DFT results

When Ba2AgIn2O6 (space group C2/m) is calculated with DFT (r2SCAN), the ⟨d⟩ from the In site to its 3 NNs is 2.057 Å. We ran hybrid DFT (HSE06) on CuAgIn2S3Te (space group Cm) and found that its ⟨d⟩ from the In site to its 3 NNs is 2.503 Å.